{"formula": "amorphous phase of InGaZnO₄ (3 K/ps quench)", "case": "O atom (bonded to 1 In, 1 Ga and 2 Zn at 1.86 to 2.22 Å), defect-free, melt-quenched sample 5", "xc": "r²SCAN", "remark": "such values missed their lab check; a learned potential made the glass", "¹⁷O C_Q [MHz]": 1.91, "asymmetry parameter of the nuclear quadrupole interaction": 0.57}